Simulation summary

* tetragonal Sn2SrCaNb4O12 (I4/mmm, No. 139): LDA DOS near E_F (about ±0.4 eV) 0.299 states/eV per atom